First-principles data

Within optB86b-vdW on r2SCAN geometries, vacancy-mediated migration of Ag in ScAl (Pm$\bar{3}$m, No. 221) (on the Al sublattice, in a pair with one Al vacancy) (remark: not checked against measurements; the whole cell distorts, so it may depend on the cell's size; an upper bound; activation energies built on it missed their lab check) is found to have a migration energy for three-dimensional diffusion of 2.45 eV and a highest transition-state energy among the impurity hops, referenced to the ground-state impurity–vacancy complex of 2.18 eV. Within PBEsol on rescaled r2SCAN geometries, an extra Ar atom in amorphous Ta2N (mean over cells, most stable site half filled in equilibrium with ideal Ar gas) (remark: not checked against measurements; the glass itself settled at a site, which makes this unsure; a most stable site has a host atom moved to another place, and a lower one may have been missed; a site's energy may be too low, if the glass itself settled; a learned potential made the glass) is found to have a log₁₀ P (gas pressure P in bar) at 25 °C of 65.0, a log₁₀ P (gas pressure P in bar) at 100 °C of 53.3 and a log₁₀ P (gas pressure P in bar) at 400 °C of 32.4. Within HSE06-D3(BJ)//r2SCAN+rVV10 with a ωB97M-V cluster correction, the reaction Si(SiH3)4(g) → Si(SiH3)3* + SiH3* (dissociative adsorption) at two bonded surface atoms (bare Ge and bare Ge) on otherwise H-terminated Ge(110) (1.36 nm² supercell) (remark: not checked against measurements) is found to have an energy of adsorption before reaction, with negative values for bound states of -0.75 eV and a reaction energy relative to the separated reactants of -2.14 eV. Titanium impurity atoms dissolved in V$_{2}$N (P$\bar{3}$1m, No. 162) (chemical potentials bounded by the elemental phases or spontaneous vacancy formation, competing compounds not considered) was studied in RPBE on r2SCAN geometries (remark: not checked against measurements; this route is in doubt), where its equilibrium E$_{a}$ for interstitial diffusion from the ground-state site, V-rich equals 6.67 eV and its equilibrium E$_{a}$ for interstitial diffusion from the ground-state site, N-rich equals 7.95 eV. Within DFT-r2SCAN, a Zn atom (bonded to 3 O; 3.60 Å from the defect) at interstitial H (charge -1; as a hydroxyl; nearest metals Zn at 2.5 Å, Zn at 2.5 Å, Ga at 2.6 Å, Ga at 2.6 Å and Ga at 2.9 Å) in amorphous In-Ga-Zn-O (In:Ga:Zn = 1:2:1) (remark: not checked against measurements; a learned potential made the glass; metals trap two of the electrons, and in HSE06 such forms are almost never as stable as charge +1; includes a lasting rearrangement of the glass; without the cell's charged background, about 0.2 eV higher per unit of positive charge; with the core hole its sign may differ) is found to have an initial-state ΔBE(Zn 1s) vs. the Zn mean in the defect-free film of 0.35 eV and an initial-state Zn 1s core-level binding energy shift relative to the same atom in the defect-free structure of 0.16 eV. tetragonal Hf$_{0.5}$Zr$_{0.5}$O$_{2}$:Ba,W (P42/nmc, 6.25% Ba and 6.25% W relative to all cations) (zero stress, one Hf$_{14}$Zr$_{14}$Ba$_{2}$W$_{2}$O$_{64}$ special quasirandom structure (SQS)) was studied in DFT-HSE06 (remark: the same calculation in r2SCAN+rVV10 missed its lab check; the tetragonal cell is distorted, and is tetragonal only on average), where its mean static relative permittivity at constant strain equals 33.7, its minimum principal static dielectric constant (clamped, constant strain) equals 23.4, its second-largest principal static permittivity at constant strain equals 37.5 and its ε$_{max}$^S (static, largest principal value) equals 40.1. (001) cleavage with C replacing Si atoms at the fracture plane in MoSi$_{2}$ (I4/mmm, No. 139) (C11b, C areal density 2.44 atoms/nm², i.e. 1 per 4 primitive cells of the cleavage plane, no net charge, cleavage between layers separated by 1.33 Å, symmetric Si termination) was studied in RPBE on rescaled r2SCAN geometries (remark: not checked against measurements), where its E$_{seg}$ per C atom (bulk → relaxed cleavage surface, negative values weaken cohesion) equals -2.20 eV, its relative change in relaxed work of separation with respect to the pure crystal equals -19.4 % and its relaxed cleavage energy (sum over both faces) equals 3.50 J m-2. The reaction Ge-O + HCl → Ge-Cl + H-O of one molecule with one Ge-O bond in amorphous GeO2 (at one 1.74 Å bond picked as typical, with the attacked Ge bonded to 4 O, and the leaving O to 2 Ge at an angle of 127° to the bond) was studied in PBE0-D3(BJ) on r2SCAN+rVV10 geometries (remark: barely checked against measurements; a learned potential made the glass; other bonds change too; probably about 0.2 eV too low, to judge by coupled cluster on molecules; the attacked bond doesn't fully break; a higher saddle may lie on the way), where its E(TS) − E(free molecule) − E(empty glass) equals 0.77 eV and its activation energy E$_{a}$ from the lowest-energy pre-reaction state at the bond equals 1.17 eV. A Zn atom (neighbours O at 1.88, 1.97 and 2.10 Å; H at 1.64 Å; nearest metal Zn at 2.64 Å; 1.61 Å from the defect) at an O vacancy holding one H (charge +1; as H on metal; the missing O was bonded to 1 Ga and 3 Zn; nearest metals Zn at 1.6 Å, Ga at 2.3 Å, Zn at 2.5 Å, Ga at 3.0 Å and Zn at 3.2 Å) in amorphous In-Ga-Zn oxide (In:Ga:Zn = 1:3:6) was studied in LAK ΔSCF on r2SCAN geometries (remark: not checked against measurements; a learned potential made the glass; without the cell's charged background, about 0.2 eV higher per unit of positive charge), where its zinc 2p core-level binding energy minus its mean value in the film without defects equals 0.24 eV. Within r2SCAN+rVV10//rev-vdW-DF2, Co(CH$_{2}$CHCH$_{2}$)(CO)$_{3}$* dissociation into Co(CH$_{2}$CHCH$_{2}$)(CO)$_{2}$* and CO* on Co(0001) (remark: this method puts whole depositions too far uphill; a ligand is bound by another atom than usual; its magnetic state may differ from rev-vdW-DF2's) is found to have a reaction energy for separately adsorbed reactants and products of -0.36 eV. An N atom (in C6H18N3Ti; bonded to 2 C and Ti; one of 2 alike) of the adsorbed product of the step Ti(NMe2)4 → Ti(NMe2)3* + NMe2* on bare Cu(100) surface (adsorption density 0.99 nm⁻²) was studied in RPBE ΔSCF on r2SCAN+rVV10 geometries (remark: its lab check passed, but had no case like this; the product may have lower forms), where its N 1s core-level binding energy relative to E$_{F}$ (calibrated against one experimental peak) equals 398.13 eV. the aqueous cleavage of the Si-H bond in SiH$_{2}$(SiH$_{3}$)-H (Si cluster model) by HF with H$_{3}$O⁺ (3 extra explicit H2O, [preassociated etchant] = 1 M, direct route, no adduct) was studied in DLPNO-CCSD(T)/CBS//B3LYP-D4 plus ωB97M-V/SMD solvation (remark: this method missed its lab check), where its overall free-energy barrier ΔG‡ (25 °C, largest climb from the reactants or any earlier minimum) equals 108.9 kJ mol⁻¹ and its log10(k$_{Eyring}$/s⁻¹) per bond at 25 °C with 1 mol/L pre-associated etchant equals -6.3. Within r2SCAN-D4//ωB97X-D3(BJ), the gas-phase protolysis Co(acac)2 + (CH3)2NNH2 → Co(CH3N(CH3)NH)(acac) + Hacac (Hacac: acetylacetone (enol), acac: acetylacetonate) (remark: the same calculation in ωB97M-V missed its lab check on transition metals' reaction enthalpies; a ground state's spin is unsure) is found to have a Δ$_{r}$H(298 K) of 121.2 kJ mol⁻¹. A Ca–Mg defect pair (Ca$_{\mathrm{Ga}}$–Mg$_{\mathrm{Ga}}$) in hexagonal GaN (charge -1, spin 1/2, about Cs symmetry, nucleus: N with 2 Ga at 1.93 Å, 1 Mg at 2.09 Å and 1 Ca at 2.23 Å, with the most spin) was studied in DFT-HSE06, where its isotropic ¹⁴N hfcc equals 25.2 MHz, its ¹⁴N dipolar HFCC A$_{dip}$ (A∥ = A$_{iso}$ + 2A_dip) equals 37.2 MHz, its quadrupolar coupling constant C$_{Q}$ for nitrogen-14 equals 4.79 MHz, its asymmetry parameter η equals 0.49, its integrated spin magnetization in the atom's Voronoi volume equals 0.803 electrons and its N$_{s}$↑ − N$_{s}$↓ in the atom's PAW sphere equals 0.019 electrons. The reaction Si-O + H2 → Si-H + H-O of one molecule with one Si-O bond in x = 1.5 composition of a-SiOₓ modeled by Si$_{44}$O$_{66}$ (at one 1.66 Å bond picked for a low transition state, with the attacked Si bonded to 3 O and 1 Si, and the leaving O to 2 Si at an angle of 121° to the bond, in the product) was studied in r2SCAN+rVV10 (remark: the glass is a bond-switching model), where its r(Si_attacked–O_leaving) equals 2.27 angstrom, its Si–H attack distance (target atom to the attacking atom of the molecule) equals 1.50 angstrom, its r(attacking H···transferred H) equals 2.39 angstrom and its distance between the leaving-group oxygen and the transferring hydrogen equals 0.97 angstrom. Within r2SCAN+rVV10, the reaction Si-O + HBr → Si-Br + H-O of one molecule with one Si-O bond in amorphous-phase La$_{2}$Si$_{2}$O$_{7}$ (local geometry of one site selected for a low transition state: Si–O 1.66 Å, Si–O–Si 123°, 4 O nearest neighbours at the attacked Si, 2 Si at the leaving O) (remark: this method missed its lab check on reaction energies; a learned potential made the glass; other bonds change too; the search is unsure in glasses with a metal) is found to have a Gibbs energy of reaction Δ$_{r}$G (25 °C, all partial pressures 1 bar) of 0.93 eV, a Gibbs energy of reaction Δ$_{r}$G (400 °C, all partial pressures 1 bar) of 1.54 eV and a Gibbs energy of reaction Δ$_{r}$G (900 °C, all partial pressures 1 bar) of 2.33 eV. Interstitial P in zinc-blende GaP (F-43m) (net spin 0 μB at charge +1 and 1 μB at charge 0, in a metastable form at charge 0) was studied in DD-r2SCAN (remark: the carrier changes its orbital on the way; from an extrapolated curve; such barriers missed their lab check, and real ones can be far lower), where its classical activation energy for hole capture at charge 0, from the CC diagram equals 1.29 eV. The Ni interstitial (Ni$_{\mathrm{i}}$) in rhombohedral YOF (R$\bar{3}$m, No. 166) was studied in DFT-HSE06 (remark: a lower state may be missing; less sure for a partly filled d or f shell; the host's gap may be too narrow; this method missed its lab check), where its (2+/1+) double donor level above the valence band equals 2.70 eV, its (2+/1+) double donor level below the conduction band equals 3.94 eV, its (1+/0) donor level above the valence band equals 5.05 eV, its (1+/0) donor level below the conduction band equals 1.59 eV, its (0/2-) transition level above the valence band equals 5.86 eV and its (0/2-) transition level below the conduction band equals 0.78 eV. A Sn–vacancy defect pair (Sn$_{\mathrm{Ga}}$–V$_{\mathrm{O}}$) in beta-Ga$_{2}$O$_{3}$ (C2/m, No. 12) (mean bond lengths 1.84 Å to the 4 O neighbours of the Ga site and 1.91 Å to the 3 Ga neighbours of the O site, net magnetization 1 μB at charge +2 and 0 μB at charge +1, metastable configuration of charge +2) was studied in DFT-HSE06 (remark: one charge is never the lowest (negative U); the pair isn't bound at some charges; such barriers missed their lab check, and real ones can be far lower), where its classical electron-capture energy barrier from the crossing of the configuration-coordinate curves, initial charge +2 equals 1.03 eV and its Marcus barrier for electron capture in charge state +2 equals 1.10 eV. H$_{2}$O adsorbed on Mo(321) already carrying 10.8 F adatoms per square nanometre (supercell area of 1.11 nm²) was studied in rev-vdW-DF2, where its oxygen–hydrogen bond length in the adsorbate equals 0.97 angstrom. initially bare Ru(10-10), after adsorbing 2.2 I per nm² (0.92 nm² cell) was studied in rev-vdW-DF2//r2SCAN+rVV10 (remark: r2SCAN+rVV10 missed its lab check on level shifts; r2SCAN+rVV10's magnetism here may be an artefact), where its work function (WF) equals 4.88 eV and its change in work function from the unmodified surface equals -0.13 eV. An O atom (bonded to 3 In at 2.07 to 2.14 Å) in amorphous oxide of In and Zn in the atomic ratio 5:1 (pristine structure from quench run 5) was studied in r2SCAN with semicore states (remark: such values missed their lab check; a learned potential made the glass), where its electric quadrupole coupling constant C_Q of the O-17 nucleus equals 3.96 MHz. Within DFT-r2SCAN, a Zn atom (bonded to 4 O and 1 H; to 5 O without the defect; 1.95 Å from the defect) at an O vacancy with one H 3.3 Å away (charge -1; as H on metal; the missing O was bonded to 2 In and 2 Zn; the metals nearest to the vacant site are In at 1.6 Å, Zn at 1.8 Å, Zn at 2.0 Å, Zn at 2.3 Å and Zn at 3.6 Å) in amorphous In-Ga-Zn-O (In:Ga:Zn = 5:1:6) (remark: such values missed their lab check; a learned potential made the glass; it may ionize in a larger cell; metals trap two of the electrons, and in HSE06 such forms are almost never as stable as charge +1) is found to have a zinc-67 quadrupolar coupling C_Q of -20.0 MHz and an electric field gradient asymmetry parameter of 0.68. The C interstitial (C$_{\mathrm{i}}$) in cubic GaAs (total magnetic moment 1 μB for q = +1 and 2 μB for q = 0, metastable configuration at q = +1) was studied in DFT-r2SCAN (remark: the spin is unsure; such barriers missed their lab check, and real ones can be far lower), where its classical electron-capture energy barrier from the crossing of the configuration-coordinate curves, initial charge +1 equals 0.89 eV, its Marcus barrier for electron capture in charge state +1 equals 1.41 eV, its classical activation energy for hole capture at charge 0, from the CC diagram equals 0.01 eV and its E$_{b}$ (Marcus), hole capture, q = 0 equals 0.01 eV. One impact of a neutral 25 eV Ar atom on Cl-terminated Si(100)-(2×1) with 6.8 Cl per nm² replaced by F (incident at 0° to the surface normal, trajectory 1.31 Å and 0.63 Å from two Si atoms at depths of 2.5 Å and 3.8 Å below the top respectively, 0 K slab, snapshot at peak projectile force) was studied in r2SCAN molecular dynamics (remark: one trajectory, not a mean), where its F$_{net}$ on the projectile equals 16.1 eV/Å, its distance r from the incident particle to the nearest Si atom equals 1.79 angstrom, its depth of the projectile relative to the highest host atom (positive below, negative above) equals 1.46 angstrom and its E$_{kin}$,proj equals 12.22 eV. A B–Ga defect pair (B$_{\mathrm{Si}}$–Ga$_{\mathrm{Si}}$) in 4H-SiC (4H polytype, charge -1, spin 1/2, on the hexagonal site of Si and the hexagonal site of Si, about C1 symmetry, nucleus: Si with 4 C at 1.89 to 1.90 Å, 1.89 Å from the atom with the most spin) was studied in DFT-HSE06, where its integrated spin magnetization in the atom's Voronoi volume equals 0.007 electrons, its N$_{s}$↑ − N$_{s}$↓ in the atom's PAW sphere equals -0.003 electrons, its p-projected spin magnetization within the atom's PAW sphere equals -0.002 electrons and its atomic d spin population ρ$_{d}$ (PAW sphere) equals 0.009 electrons. Within harmonic transition-state theory on RPBE//rev-vdW-DF2, the reaction Ti(HCl)(NH2)CpCl* → Ti(NH2)CpCl* + HCl* on N/Ti-terminated TiN(100) (remark: close to its periodic image, so may depend on the cell's size; a reactant or product has no intact minimum) is found to have a log₁₀ of the forward rate constant k$_{f}$ (s⁻¹) at 200 °C of 12.7, a log₁₀ of the forward rate constant k$_{f}$ (s⁻¹) at 300 °C of 12.7 and a log₁₀ of the forward rate constant k$_{f}$ (s⁻¹) at 400 °C of 12.8. Within transition-state theory on PBEsol, an isolated Cr adatom at the B-type step (triangular microfacet) on Pd(111) (remark: the same calculation in r2SCAN+rVV10 missed its lab check on barriers; the adatom is metastable, as it's lower once it enters or rearranges the surface) is found to have a k$_{terrace}$ per path for hopping (T = 25 °C) of 9.8e+10 s⁻¹. Within r2SCAN+rVV10, the reaction Zr(CH3)4* → Zr vacancy + Zr(CH3)4(g) at a top Zr atom (originally bonded to 6 F) on amorphous ZrF$_{4}$ model (1.39 nm² supercell) (remark: not checked against measurements; one site of one small amorphous model) is found to have an etch product desorption energy of 1.19 eV. Within binary-encounter-Bethe (BEB) theory on G0W0 levels//ωB97X-D3(BJ), gaseous SeMe(iPr) (name: isopropyl(methyl)selenium) (remark: not checked against measurements) is found to have a k$_{iz}$ (Maxwellian, T$_{e}$ = 2 eV) of 7.5e-16 m³/s, a k$_{iz}$ (Maxwellian, T$_{e}$ = 3 eV) of 4.9e-15 m³/s, a k$_{iz}$ (Maxwellian, T$_{e}$ = 5 eV) of 2.7e-14 m³/s and a k$_{iz}$ (Maxwellian, T$_{e}$ = 10 eV) of 1.3e-13 m³/s. V_O near the interface of m-HfO$_{2}$ (001) over amorphous SiO$_{2}$ (5.9 Å into the monoclinic HfO2 from interface 2, total charge +1, reaction: H in the O vacancy → the vacancy + H on a nearby anion) was studied in HSE06 + transition-state theory with a kT/h prefactor (remark: one path at one site in one model; not checked against measurements), where its log10 of the forward rate constant (s⁻¹) from the ZPE-corrected barrier at 125 °C equals -28.9 and its log10 of the forward rate constant (s⁻¹) from the ZPE-corrected barrier at 400 °C equals -11.6. Within DFT-r2SCAN, N migration by the interstitial mechanism in cubic Sc2O3 (Ia-3) (path: the lowest for long-range travel, charge +3) (remark: not checked against measurements) is found to have a diffusion barrier of 0.58 eV.